First-principles data

formula; space group; system; theory; remark; result
(001) eta-AuSn4 surface; Ccce; 6.7 Å thick layer; DFT (PBE); -; specific surface energy 0.42 J m-2
Sr2HfTiO6; P4/mbm; -; DFT (PBEsol); -; V/N 12.6 Å³ per atom
In2Ga2As3N; Fmm2; -; revPBE; doubtful: it includes the strain energy of another functional's geometry; excess enthalpy over a mechanical mixture of P-4m2 InGaAs2 and P-4m2 InGaN2 98.74 meV/atom
(100) Hf2VC3 surface; C2/m; 6.8 Å thick layer; DFT (PBE); -; specific surface energy 1.51 J m-2
In3Ga2AlP6; Cm; point defect Pb_Ga (site 2 of 2), 1-in-6 replacement; DFT (r2SCAN); doubtful; energy of substitution 1.76 eV
ScInGa2O6; P-3m1; Pb substituting for Ga, 1 in 6; r²SCAN+rVV10; -; energy of substitution 4.24 eV
3C-SiC; F-43m; (110) surface, 15.5 Å film, hydrogen-capped; DFT (r2SCAN); -; EA 3.20 eV
TeSe2; P1; -; DFT (PBE); doubtful: it relaxed to a cell whose proportions differ from the given one's by over 8%; V/N 30.0 Å³ per atom
Zn3PbSi2Cl18; -; atomically thin sheet; DFT-LDA; -; m_h* (harmonic average over directions) 1.830 m_e
ZrMoS4; P-6m2; -; DFT (PBE); doubtful: it includes the strain energy of another functional's geometry; formation energy -1.12 eV per atom
SnSi3; R3m; point defect Sb_Si (next to 3 Si and 1 Sn), 1-in-21 replacement; rev-vdW-DF2; doubtful: it includes the strain energy of another functional's geometry; energy of substitution 0.51 eV
HfMoN2; P-6m2; (11-20) surface, 3.6 Å film; DFT (PBE); doubtful: it includes the strain energy of another functional's geometry; specific surface energy 1.38 J m-2
(001) beta-SnTe surface; -; 15.7 Å thick layer; SCAN; doubtful: it includes the strain energy of another functional's geometry; specific surface energy 0.21 J m-2
Hg4ZnSe5; Cm; point defect Vac_Se[0] (site 3 of 5), 30 atoms per supercell, pure elements as reference; WC; doubtful: it includes the strain energy of another functional's geometry; E_form 2.33 eV
TaNbN2; P-6m2; -; SevenNet-0 (machine-learned potential); without LO-TO splitting; highest optical phonon frequency at Γ 603 cm⁻¹
(11-20) CSi2 surface; P3m1; 9.6 Å thick layer; Tersoff (force field); -; specific surface energy 1.34 J m-2
VSe2; P-3m1; point defect Sb_Se, +1.5% biaxial strain in the (0001) plane, 1/16 doping; SevenNet-l3i5 (machine-learned potential); doubtful: it includes the strain energy of another functional's geometry; energy of substitution 1.23 eV
Hf4S3TeSe4; -; sheet; DFT-LDA; doubtful; EA 5.33 eV
Pd3In; -; (100) film, about 8 Å thick ({110} on the underlying tetragonal axes); PW91; -; workfunction 4.68 eV
WMoO4; Cm; -; PET-OMAD-S+D3(BJ) (machine-learned potential); -; "G_VRH 59.12 GPa; Young's modulus (Voigt–Reuss–Hill average) 148.8 GPa; Poisson's ratio ν_H in the Hill approximation 0.258"
(110) chalcopyrite CuBS2 surface; -; 3.5 Å thick layer; DFT (PBEsol); -; specific surface energy 0.33 J m-2
Ge4SeS3; -; sheet; DFT (PBEsol); -; EA 3.37 eV
ZnCl2; R-3m; atomically thin sheet, layer count 1; rev-vdW-DF2; -; cleavage energy E_cl 0.21 J m-2
CdTl4As4Se; R3m; -; DFT (PBE); -; V/N 31.8 Å³ per atom